Compound	Space group	Case	Method	Result
C	Fd-3m	Si on C's site next to Si on C's site	r²SCAN	lowest energy found relative to the nearest pair (charge 0, 2.52 Å apart) -3.20 eV; lowest energy found relative to the nearest pair (charge 0, 2.95 Å apart) -3.18 eV; lowest energy found relative to the nearest pair (charge 0, 3.56 Å apart) -3.03 eV
YBiSe3	No. 11	Se-on-Bi antisite defect	r²SCAN+rVV10 with HSE06 band edges	zero phonon line (electron capture at charge 0) 0.98 eV; relaxation energy (electron capture at charge 0) 0.39 eV; mean phonon energy (electron capture at charge 0) 18 meV; lower bound on the Huang Rhys factor (electron capture at charge 0) 21.9; classical barrier to nonradiative capture (electron capture at charge 0) 0.21 eV; emission peak if radiative (electron capture at charge 0) 0.58 eV